According to RPBE, K2PdBr4 (P4/mmm) has a formation energy of -1.22 eV/atom. In the lab, it shows a formation enthalpy of -908.8 kJ/mol.
According to DFT (PBEsol), LaMnCu2 (P4/mmm, no. 123) (remark: not the ground state) has a theoretical electronic band gap of 0.00 eV.